Simulation summary

At the r2SCAN level, rhombohedral PtMnO<sub>2</sub> in R-3m (same cell size and shape as PtCoO<sub>2</sub>) shows an average distance from each atom to its closest neighbor of 1.932 angstrom and an average distance from the Mn site to its 6 nearest neighbors of 1.925 angstrom.

At the r2SCAN level, La2PtAs2 in P63/mmc (+3% biaxial strain in the (0001) plane, other dimensions held) shows an average distance from each atom to its closest neighbor of 2.945 angstrom, a shortest La–X distance (X in the first shell) of 3.174 angstrom and a maximum first-shell La–neighbour separation r<sub>max</sub> of 3.291 angstrom.

According to r²SCAN+rVV10, monoclinic PtZrSe<sub>3</sub>Te in Pm (same cell size and shape as HfZrSe<sub>3</sub>Te) has an average distance from each atom to its closest neighbor of 2.600 angstrom and an average distance from the Pt site to its 6 nearest neighbors of 2.613 angstrom.

At the HSE06 level, triclinic Mg<sub>2</sub>Cd<sub>4</sub>Se<sub>5</sub>S in P1 (same cell size and shape as Mg<sub>2</sub>Hg<sub>4</sub>Se<sub>5</sub>S) shows an average distance from each atom to its closest neighbor of 2.575 angstrom and an average distance from the Cd site to its 4 nearest neighbors of 2.647 angstrom.

According to PBEsol, rhombohedral LiLu<sub>2</sub>FeO<sub>6</sub> in R-3 (++− spin pattern) has an average distance from each atom to its closest neighbor of 1.918 angstrom.

At the r2SCAN level, scheelite-type LuVO<sub>4</sub> ((110) plane strained biaxially by -3.6%, remaining dimensions unchanged) shows an average distance from each atom to its closest neighbor of 1.800 angstrom, a shortest V–X distance (X in the first shell) of 1.706 angstrom and a maximum first-shell V–neighbour separation r<sub>max</sub> of 1.726 angstrom.

At the r²SCAN+rVV10 level, trigonal Al<sub>3</sub>B<sub>5</sub>N<sub>5</sub>As<sub>3</sub> in P3m1 (same cell size and shape as Al<sub>3</sub>B<sub>5</sub>N<sub>5</sub>P<sub>3</sub>) shows an average distance from each atom to its closest neighbor of 1.880 angstrom.

According to r²SCAN+rVV10, orthorhombic Zr<sub>2</sub>WReS<sub>8</sub> in Pmm2 (shear strain of +3% between the [100] and [001] directions) has an average distance from each atom to its closest neighbor of 2.431 angstrom, a shortest Re–X distance (X in the first shell) of 2.401 angstrom and a maximum first-shell Re–neighbour separation r<sub>max</sub> of 2.416 angstrom.